Simulation summary

With rev-vdW-DF2+U, we obtain for Cl₄FeMn (C2/m) a net magnetic moment of 1.50 μB/atom.

Calculations on monoclinic gallia(001) surface (11.4-Å-thick slab) with LDA yield an electron affinity of 6.24 eV. Experimentally, Ga2O3 (C2/m) has an electron affinity of 4 eV.

Calculations on the (010) surface of TiTa (Cmmm) (9.3 Å film) with PBE yield a density of states within about 0.2 eV of the Fermi level of 1.905 states/eV per atom.

With rev-vdW-DF2, we obtain for a nanosheet of Bi₂GeTe₄ (R3̄m) (1 layer thick) an ionization energy of 5.37 eV.

With WC, we obtain for the (100) surface of CoFe (Cmmm) (4.2 Å film) a density of states within about 0.2 eV of the Fermi level of 1.321 states/eV per atom, a spin polarisation near the Fermi level of -76.42 % and a largest spin moment on one atom of 2.827 μB.

With SevenNet-l3i5 (machine-learned potential), we obtain for V_O⁰ (site 1 of 4) in ordered Hf₀.₅Zr₀.₅O₂ (Pc) (24-atom cell, chemical potentials of the pure elements) a formation energy of 6.55 eV.

Calculations on ordered Mg₀.₂₅Zn₀.₇₅Te (P4̄3m) with SevenNet-l3i5 (machine-learned potential) yield a volume of 30.8 Å³/atom.

Calculations on the (101̄1) surface plane of dimolybdenum nitride (Mo₂N) (R3̄m) (4.9-Å-thick slab) with WC (remark: doubtful: it includes the strain energy of another functional's geometry) yield a surface energy of 2.54 J/m2.

Calculations on a (11-20) film of Na2HCl (about 7 Å thick ({110} on the underlying cubic axes)) with PBEsol yield a lattice constant a of 6.429 Å, a lattice constant b of 6.452 Å and a height between the outermost atoms of 6.239 Å.

Calculations on PdNiGeSi (Pmn21) with PBE yield a density of states within about 0.2 eV of the Fermi level of 0.281 states/eV per atom.

With MACE-MPA-0+D3(BJ) (machine-learned potential), we obtain for the (001) surface plane of titania (TiO₂) (Pnma) (9.0-Å-thick slab) (remark: doubtful) a surface energy of 0.96 J/m2. Experiment gives TiO2 (rutile, P42/mnm) a mean surface energy of 2.2 J/m² (calorimetry).

With r2SCAN, we obtain for C_N (site 1 of 3) in B₃In₂N₅ (Imm2) (10% C substitution) (remark: doubtful: the moment doesn't fit the electron count, so bands are partly filled on this k-mesh) a net spin moment of the cell of 0.670 μB and a largest spin moment on one atom of 0.135 μB.

With PBEsol, we obtain for the (101̄1) surface plane of tin triphosphide (SnP₃) (R3̄m) (10.9-Å-thick slab) a theoretical band gap of 0.00 eV.

Calculations on NaH (Fm-3m) with PBEsol+D3 yield a theoretical band gap of 3.69 eV.

With r2SCAN, we obtain for wurtzite mercuric sulfide(101̄0) surface (7.2-Å-thick slab) an electron affinity of 4.83 eV.

With MACE-MPA-0 (machine-learned potential), we obtain for AgAl₂Ni(112̄0) surface (R3̄m) (5.6-Å-thick slab) a surface energy of 1.08 J/m2.

Calculations on ordered Cd₀.₅Zn₀.₅S(112̄0) surface (P3m1) (3.9-Å-thick slab) with PBEsol yield a surface energy of 0.33 J/m2.

With PET-OMAD-S (machine-learned potential), we obtain for Al₄PdZn (I422) a lowest optical phonon at the zone centre (negative if imaginary) of 92.96 cm⁻¹.

With r2SCAN, we obtain for ordered In₀.₅Ga₀.₅Sb(112̄0) surface (P3m1) (8.9-Å-thick slab) an electron affinity of 3.82 eV.

Calculations on ordered Na₀.₇₅Li₀.₂₅Cl (Pm3̄m) with PET-OMat-S (machine-learned potential) yield a shear modulus (Hill average) of 15.07 GPa, a Young's modulus (Hill average) of 37.16 GPa, a Poisson's ratio (Hill average) of 0.233, a longitudinal speed of sound in a polycrystal of 4.574 km/s, a transverse speed of sound in a polycrystal of 2.698 km/s and an elastic Debye temperature of 318.5 K.

Calculations on Nᵢ⁰ in F₃Mg₃N (Pm3̄m) (28-atom cell, chemical potentials of the pure elements) with PBEsol yield a formation energy of 4.40 eV.

With PBE, we obtain for N_O (site 6 of 6) in NbO₅Ta (P2/m) (10% N substitution) (remark: doubtful: the moment doesn't fit the electron count, so bands are partly filled on this k-mesh) a net spin moment of the cell of 0.714 μB and a largest spin moment on one atom of 0.357 μB.

Calculations on FePdSi₂Zr(100) surface (I4̄m2) (7.7-Å-thick slab) with PBE (remark: doubtful) yield a theoretical band gap of 0.00 eV.

With optB86b-vdW, we obtain for ordered PdGe₀.₅Si₀.₅(010) surface (Pmc2₁) (18.8-Å-thick slab) (remark: doubtful: it includes the strain energy of another functional's geometry) a surface energy of 1.77 J/m2.

With RPBE, we obtain for Au₄Cr(110) surface (I4/m) (9.3-Å-thick slab) a work function of 4.52 eV.

With PBEsol, we obtain for Zn_In in CuAu-ordered Al₀.₅In₀.₅As (P4̄m2) (1 of 8 replaced) a lattice constant a of 4.125 Å, a lattice constant c of 5.867 Å, a mean distance from the doped site to its 4 nearest neighbours of 2.448 Å and a change in volume per atom of -1.532 %.

With LDA, we obtain for tetragonal lead(II) tungstate a lattice constant a of 5.401 Å, a lattice constant c of 11.63 Å, a density of 8.909 g/cm³, a mean distance to the nearest neighbour of 1.917 Å and a shortest distance between two atoms of 1.792 Å. Experiment gives PbWO4 (I41/a) a = 5.451, c = 12.034 Å (scheelite type) and a density of 8.46 g/cm³ (given as specific gravity).

With HSE06, we obtain for AlAs₂In₂Sb(010) surface (Imm2) (4.3-Å-thick slab) an electron affinity of 3.45 eV.

Calculations on Si₄TiV(010) surface (Amm2) (3.5-Å-thick slab) with optB88-vdW yield a work function of 4.80 eV.

With r2SCAN, we obtain for Zr_W⁰ in C15 W₂Zr (supercell of 24 atoms) a mean outward shift of the defect site's first shell of neighbours of 0.051 Å and a largest shift of a host atom of 0.057 Å.

Calculations on BaO₆SnSrTi (F4̄3m) with PBE+U (remark: doubtful: the cell and its end members may not have kept one structure) yield an energy of mixing from Ba2TiSnO6 and Sr2TiSnO6 in the Fm-3m structure of 5.141 meV/atom.

With PBE, we obtain for Au₅Li₂(100) surface (C2/m) (4.7-Å-thick slab) a density of states within about 0.2 eV of the Fermi level of 0.224 states/eV per atom.